Calculated properties

GaAsSe (Pm); DFT-r2SCAN; calculated band gap 1.2 eV
SrCaS2 (P4/nmm); DFT-HSE06; calculated band gap 3.4 eV